According to HSE06 on r2SCAN geometries, a Ga atom (bonded to 5 O; to 6 O without the defect; 1.98 Å from the defect) at an O vacancy (charge +2; the missing O was bonded to 3 Ga; nearest metals Ga at 2.0 Å, Ga at 2.1 Å, Ga at 2.7 Å, Ga at 2.9 Å and Ga at 3.3 Å) in non-crystalline Ga-Zn oxide of metal composition Ga:Zn = 5:1 (remark: such values missed their lab check; a learned potential made the glass; includes a lasting rearrangement of the glass) has a C_Q (e²qQ/h) of ⁷¹Ga of -18.1 MHz.

According to HSE06 on r2SCAN geometries, a Ga atom (bonded to 4 O at 1.83 to 1.93 Å) in non-crystalline Ga-Zn oxide of metal composition Ga:Zn = 2:1 (sample 7, generated by quenching, no defect introduced) (remark: such values missed their lab check; a learned potential made the glass; the sign means little, as η is near 1) has a C_Q (e²qQ/h) of ⁷¹Ga of 19.5 MHz.

At the HSE06 on r2SCAN geometries level, a Ga atom (bonded to 4 O at 1.78 to 1.84 Å) in non-crystalline In-Ga oxide of metal composition In:Ga = 1:2 (sample 3, generated by quenching, no defect introduced) (remark: such values missed their lab check; a learned potential made the glass) shows a C_Q (e²qQ/h) of ⁷¹Ga of -19.1 MHz.

According to r2SCAN meta-GGA, a Ga atom (bonded to 4 O at 1.79 to 1.86 Å) in non-crystalline In-Ga oxide of metal composition In:Ga = 1:1 (sample 7, generated by quenching, no defect introduced) (remark: such values missed their lab check; a learned potential made the glass) has a C_Q (e²qQ/h) of ⁷¹Ga of 18.7 MHz and a quadrupole asymmetry parameter η of 0.34.

At the r2SCAN meta-GGA level, a Ga atom (bonded to 5 O; 3.64 Å from the defect) at an O vacancy holding one H (charge +1; as H on metal; the missing O was bonded to 1 In and 2 Ga; nearest metals Ga at 1.9 Å, In at 2.1 Å, Ga at 2.4 Å, Zn at 2.8 Å and In at 3.6 Å) in amorphous phase of In-Ga-Zn-O with 1:2:1 cation stoichiometry (remark: such values missed their lab check; a learned potential made the glass) shows a C_Q (e²qQ/h) of ⁷¹Ga of -10.9 MHz and a quadrupole asymmetry parameter η of 0.51.

According to r2SCAN meta-GGA, a Ga atom (bonded to 5 O; 3.96 Å from the defect) at an O vacancy (charge +2; the missing O was bonded to 4 Zn; nearest metals Zn at 2.2 Å, Zn at 2.6 Å, Zn at 2.8 Å, Ga at 3.1 Å and Zn at 3.3 Å) in amorphous Ga-Zn oxide (Ga:Zn = 1:2) (remark: such values missed their lab check; a learned potential made the glass; includes a lasting rearrangement of the glass) has a C_Q (e²qQ/h) of ⁷¹Ga of -12.0 MHz and a quadrupole asymmetry parameter η of 0.65.

At the LAK on r2SCAN geometries level, a Ga atom (bonded to 5 O; 3.26 Å from the defect) at interstitial H (charge -1; as a hydroxyl; nearest metals Ga at 2.4 Å, Ga at 2.5 Å, Ga at 2.7 Å, Ga at 3.3 Å and Ga at 3.3 Å) in amorphous form of Ga2O3 (remark: such values missed their lab check; a learned potential made the glass; metals trap two of the electrons; includes a lasting rearrangement of the glass) shows a C_Q (e²qQ/h) of ⁷¹Ga of 11.2 MHz.

At the HSE06 on r2SCAN geometries level, a Ga atom (bonded to 4 O; to 5 O without the defect; 2.31 Å from the defect) at an O vacancy holding one H (charge +1; as H on metal; the missing O was bonded to 2 Ga and 2 Zn; nearest metals Zn at 1.7 Å, Ga at 1.9 Å, Ga at 2.3 Å, Zn at 2.4 Å and Ga at 3.4 Å) in amorphous phase of In-Ga-Zn-O with 1:3:2 cation stoichiometry (remark: such values missed their lab check; a learned potential made the glass) shows a C_Q (e²qQ/h) of ⁷¹Ga of 18.1 MHz.

At the HSE06 on r2SCAN geometries level, a Ga atom (bonded to 4 O; 3.51 Å from the defect) at an O vacancy holding one H (charge -1; as H on metal; the missing O was bonded to 2 Ga and 1 Zn; nearest metals Ga at 1.3 Å, Ga at 1.7 Å, Zn at 2.1 Å, Ga at 3.0 Å and Ga at 3.5 Å) in amorphous phase of In-Ga-Zn-O with 1:4:1 cation stoichiometry (remark: such values missed their lab check; a learned potential made the glass; metals trap two of the electrons, and in HSE06 such forms are almost never as stable as charge +1) shows a C_Q (e²qQ/h) of ⁷¹Ga of 18.2 MHz.

At the HSE06 on r2SCAN geometries level, a Ga atom (bonded to 4 O; 3.92 Å from the defect) at interstitial H (charge -1; as H on metal; nearest metals Ga at 1.5 Å, Ga at 2.5 Å, Ga at 2.7 Å, In at 2.9 Å and In at 3.2 Å) in amorphous phase of In-Ga-Zn-O with 2:3:1 cation stoichiometry (remark: such values missed their lab check; a learned potential made the glass; usually not the lowest form at this charge) shows a C_Q (e²qQ/h) of ⁷¹Ga of 11.7 MHz.

At the r2SCAN meta-GGA level, a Ga atom (bonded to 4 O; 3.79 Å from the defect) at an O vacancy (charge +2; the missing O was bonded to 3 Ga; nearest metals Ga at 1.8 Å, Ga at 2.0 Å, Ga at 2.3 Å, Ga at 2.5 Å and Ga at 3.2 Å) in amorphous In-Ga oxide (In:Ga = 1:5) (remark: such values missed their lab check; a learned potential made the glass; includes a lasting rearrangement of the glass) shows a C_Q (e²qQ/h) of ⁷¹Ga of 14.7 MHz and a quadrupole asymmetry parameter η of 0.75.

According to r2SCAN meta-GGA, a Ga atom (bonded to 4 O; 1.97 Å from the defect) at an O vacancy (charge +2; the missing O was bonded to 2 Ga and 1 Zn; nearest metals Ga at 2.0 Å, Ga at 2.1 Å, Zn at 2.5 Å, Ga at 3.3 Å and Ga at 3.4 Å) in non-crystalline Ga-Zn oxide of metal composition Ga:Zn = 1:1 (remark: such values missed their lab check; a learned potential made the glass) has a C_Q (e²qQ/h) of ⁷¹Ga of 38.3 MHz and a quadrupole asymmetry parameter η of 0.50.

According to r2SCAN meta-GGA, a Ga atom (bonded to 4 O; to 5 O without the defect; 2.44 Å from the defect) at an O vacancy (charge +2; the missing O was bonded to 2 Ga and 2 Zn; nearest metals Ga at 2.1 Å, Zn at 2.2 Å, Zn at 2.4 Å, Ga at 2.4 Å and Zn at 3.2 Å) in amorphous In-Ga-Zn oxide (In:Ga:Zn = 2:1:3) (remark: such values missed their lab check; a learned potential made the glass) has a C_Q (e²qQ/h) of ⁷¹Ga of 30.3 MHz and a quadrupole asymmetry parameter η of 0.53.

At the LAK on r2SCAN geometries level, a Ga atom (bonded to 5 O; 3.37 Å from the defect) at interstitial H (charge -1; as H on metal; nearest metals Zn at 1.8 Å, In at 1.8 Å, Zn at 3.2 Å, Ga at 3.4 Å and Ga at 3.7 Å) in amorphous phase of In-Ga-Zn-O with 4:1:1 cation stoichiometry (remark: such values missed their lab check; a learned potential made the glass; usually not the lowest form at this charge; includes a lasting rearrangement of the glass) shows a C_Q (e²qQ/h) of ⁷¹Ga of -20.8 MHz.